Simulation summary

Crystal & Case & Method & Remark & Result \\
\hline
IrO(hfac)* on Ir(211) & hfac: hexafluoroacetylacetonate & rev-vdW-DF2 & - & net Bader charge on the adsorbate -1.03 e; work function change on adsorption (one adsorbate per 1.82 nm²) 0.24 eV; highest harmonic wavenumber of the adsorbate 3070 cm-1 \\
Fe_2 cluster on the clean m-HfO2(-111) surface & lowest total energy among the structures sampled, no cluster-surface reaction & PBEsol & the same calculation in r2SCAN+rVV10 missed its lab check; rests on an intact structure that is metastable against reacting with the surface & binding energy per atom against isolated adatoms (positive if bound) 0.91 eV; energy to detach one atom as an isolated adatom 1.82 eV \\
amorphous SiO2 surface with an OH density of 4.1 nm⁻² & reaction [C4H12NSi]* + Mo(cht)(CO)3 → [C4H12NSi]Mo(cht)(CO)2* + CO (Mo(cht)(CO)3 = tricarbonyl(cycloheptatriene)molybdenum) at a full inhibitor layer of bis(dimethylamino)dimethylsilane (bound by SiMe2(NMe2)2 + H* → SiC4H12N* + C2H7N; 2.1 per nm²), 1.45 nm² supercell & r2SCAN+rVV10 & not checked against measurements; from a constrained structure, not a true saddle; one patch of a glass that a learned potential made; the reference layer relaxed to a lower form; the slab has a lower form & transition-state energy (relative to the separated reactants) 0.72 eV; activation barrier (from the adsorbed state) 1.56 eV \\
a single Au adatom at a B step (with a triangular microfacet) of Cu(111) & - & transition-state theory on PBEsol with r2SCAN+rVV10's prefactor & the same calculation in r2SCAN+rVV10 missed its lab check on barriers & rate per path of descending the step by a hop (25 °C) 21000 s⁻¹; rate per path of descending the step by a hop (100 °C) 760000 s⁻¹; rate per path of descending the step by a hop (250 °C) 4.6e+07 s⁻¹; rate per path of descending the step by a hop (400 °C) 4.5e+08 s⁻¹ \\